compound  space group  system  theory  density of electronic states g(E) within roughly 0.2 eV on either side of the Fermi level [states/eV per atom]
Ag2Cu3  R-3m  (10-11) surface, 4.7 Å film  HSE  0.213
Y2CuO4  Cmce  (110) surface, 12.3 Å film  r²SCAN  0.159